DFT results

Mo2TcSi in P4_2/mmc, (111) face
functional: r²SCAN
E_vac − EF: 4.2 eV

DySc2Ta3N6 in P63/mcm, (0001) surface
functional: r²SCAN
E_vac − EF: 3.3 eV

LiGaGe2Si5As2 in P3m1, (11-20) face
functional: r2SCAN+rVV10
E_vac − EF: 5.0 eV

ordered Sn0.5Ge0.5 in R-3m, (0001) face
functional: r²SCAN
E_vac − EF: 4.5 eV

NdCrB4 in Cmmm, (010) face
functional: r²SCAN
E_vac − EF: 2.7 eV

Mo4ReSi3 in I4/mcm, (100) face
functional: r²SCAN
E_vac − EF: 4.0 eV

OsGe2 in C2/m, (20-1) surface
functional: r²SCAN
E_vac − EF: 4.9 eV

ordered Ba0.25Sr0.75BeSi in P-3m1, (11-28) face
functional: r²SCAN
E_vac − EF: 3.1 eV

TiVC2 in P-3m1, (10-14) face
functional: r²SCAN
E_vac − EF: 4.2 eV

MnCoSi4 in Cmce, (101) face, nonmagnetic calculation
functional: r²SCAN
E_vac − EF: 5.0 eV

Mo2TcGe in P4_2/mmc, (102) face
functional: GGA-PBEsol
E_vac − EF: 4.5 eV

LiPdGa in P-3m1, (10-12) face
functional: r²SCAN
E_vac − EF: 3.8 eV

Ca6CBi2 in P-3m1, (0001) surface
functional: r²SCAN
E_vac − EF: 2.9 eV

Ti2RuRh in Fm-3m, (331) surface
functional: GGA-PBEsol
E_vac − EF: 4.2 eV

D019 Ti3In, (20-21) face
functional: GGA-PBEsol
E_vac − EF: 4.2 eV

Co2FeGa in Fm-3m, (331) face
functional: r²SCAN
E_vac − EF: 4.4 eV

Pt2AgCd in I4/mmm, (112) surface
functional: r²SCAN
E_vac − EF: 4.8 eV

Sc3NbBe4Si4 in P-3m1, (11-28) face
functional: r²SCAN
E_vac − EF: 4.2 eV

MoZnGa3 in R-3m, (21-31) face
functional: r²SCAN
E_vac − EF: 4.2 eV

CsPrCuTe3 in Cmcm, (132) face
functional: r2SCAN+rVV10
E_vac − EF: 4.6 eV

Hf5Si3B in P6_3/mcm, (0001) face
functional: r²SCAN
E_vac − EF: 3.4 eV

Mg6In2N in P4/mmm, (112) surface
functional: r²SCAN
E_vac − EF: 3.9 eV

TaVC2 in R-3m, (10-14) surface
functional: r²SCAN
E_vac − EF: 3.9 eV

Y2BC2 in I4/mmm, (103) face
functional: GGA-PBEsol
E_vac − EF: 3.5 eV